Simulation summary

compound; space group; method; result
C₁₄H₁₇FO₄; P1̄; r2SCAN+rVV10; "principal component of the electric field gradient at the fluorine site 27.2 ×10²¹ V/m²; EFG asymmetry parameter η at the F site 0.16"
RbCuPS4; I4/mcm; r2SCAN+rVV10; "principal component of the electric field gradient at the rubidium site 3.73 ×10²¹ V/m²; EFG asymmetry parameter η at the Rb site 0.00; absolute value of the nuclear quadrupole coupling constant of rubidium 12.0 MHz; maximum rubidium nuclear quadrupole resonance (NQR) frequency 6.02 MHz; principal component of the electric field gradient at the copper site -2.40 ×10²¹ V/m²; EFG asymmetry parameter η at the Cu site 0.31"
C₃₀H₄₈O₂; P1̄; r2SCAN+rVV10; "principal component of the electric field gradient at the oxygen site 16.8 ×10²¹ V/m²; EFG asymmetry parameter η at the O site 0.65; absolute value of the nuclear quadrupole coupling constant of oxygen 10.4 MHz; maximum oxygen nuclear quadrupole resonance (NQR) frequency 2.92 MHz"
C₂H₇NO₂S; P2₁/c; r2SCAN+rVV10; "principal component of the electric field gradient at the nitrogen site -9.85 ×10²¹ V/m²; EFG asymmetry parameter η at the N site 0.35; absolute value of the nuclear quadrupole coupling constant of nitrogen 4.87 MHz; maximum nitrogen nuclear quadrupole resonance (NQR) frequency 4.08 MHz; principal component of the electric field gradient at the sulfur site 2.99 ×10²¹ V/m²; EFG asymmetry parameter η at the S site 0.79"
LiEuBO₃; C2/m; r²SCAN; "principal component of the electric field gradient at the europium site 17.4 ×10²¹ V/m²; EFG asymmetry parameter η at the Eu site 0.39; absolute value of the nuclear quadrupole coupling constant of europium 381 MHz; maximum europium nuclear quadrupole resonance (NQR) frequency 111 MHz; principal component of the electric field gradient at the boron site 2.52 ×10²¹ V/m²; EFG asymmetry parameter η at the B site 0.01"
KYSnSe₄; P2₁; r2SCAN+rVV10; "principal component of the electric field gradient at the potassium site 0.60 ×10²¹ V/m²; EFG asymmetry parameter η at the K site 0.64; absolute value of the nuclear quadrupole coupling constant of potassium 0.876 MHz; maximum potassium nuclear quadrupole resonance (NQR) frequency 0.467 MHz; principal component of the electric field gradient at the yttrium site -3.57 ×10²¹ V/m²; EFG asymmetry parameter η at the Y site 0.65"
Sc₂Pd₄InSn; R3̄m; r²SCAN; "principal component of the electric field gradient at the scandium site 0.00 ×10²¹ V/m²; principal component of the electric field gradient at the indium site -0.33 ×10²¹ V/m²; EFG asymmetry parameter η at the In site 0.00; absolute value of the nuclear quadrupole coupling constant of indium 6.14 MHz; maximum indium nuclear quadrupole resonance (NQR) frequency 1.02 MHz; principal component of the electric field gradient at the tin site 0.18 ×10²¹ V/m²"
Zn₂AsAt; I4̄2d; r2SCAN+rVV10; "principal component of the electric field gradient at the zinc site -12.5 ×10²¹ V/m²; EFG asymmetry parameter η at the Zn site 0.35; absolute value of the nuclear quadrupole coupling constant of zinc 36.9 MHz; maximum zinc nuclear quadrupole resonance (NQR) frequency 10.8 MHz; principal component of the electric field gradient at the arsenic site 0.83 ×10²¹ V/m²; EFG asymmetry parameter η at the As site 0.00"